| Formula | Space group | Theory | Interband imaginary permittivity ε″ at 0.5 eV | Interband imaginary permittivity ε″ at 0.75 eV | Interband imaginary permittivity ε″ at 1 eV | Interband imaginary permittivity ε″ at 1.25 eV | Interband imaginary permittivity ε″ at 1.5 eV | Interband imaginary permittivity ε″ at 2 eV |
|---|---|---|---|---|---|---|---|---|
| CuPtZr | #107 | r2SCAN meta-GGA | 0.03 | 1.4 | 8.4 | 19 | 19 | 17 |
| In8ZnCa2 | #123 | r2SCAN meta-GGA | 160 | 82 | 53 | 47 | 32 | 16 |